- monoclinic C6H4Cl2CuN2S (space group P21/m): r²SCAN+rVV10 C11 30.9 GPa, C12 10.7 GPa, C13 10.4 GPa, C22 69.3 GPa, C23 16.7 GPa, C33 30.8 GPa